DFT (r2SCAN) predicts that C1b PtMnSb has a theoretical band gap of 0.00 eV.
DFT-LDA predicts that tetragonal CrTiN2 (110) (P4/mmm) (8.4 Å thick) has a theoretical band gap of 0.00 eV.